First-principles data

CrFe₃Al₂ (Cmmm, No. 65) | DFT-r2SCAN (remark: metallic, and in good metals electrons carry most of the heat) | bulk over shear modulus: 1.79 | longitudinal sound speed: 6.21 km/s | transverse sound speed: 3.52 km/s | mean sound speed: 3.91 km/s | Debye temperature: 507 K | minimum lattice thermal conductivity: 1.4 W/(m K)